Computed values

LDA run on MnAu2 (I4/mmm, #139), at 5 GPa finished: average DOS within approximately ±0.2 eV of the Fermi level = 0.336 states/eV per atom, average Fermi velocity = 7.577 10⁵ m/s, spin polarization near the Fermi level = -4.14 %, maximum spin magnetic moment on a single atom = 3.754 μ_B; vs measured: MnAu2 (CaC2 type, I4/mmm) at ambient pressure: ordered moment = 3 μB (for Mn)
GGA-PBE run on GaAl2BN4 (Pm, #6) finished: electron effective mass = 0.33 m₀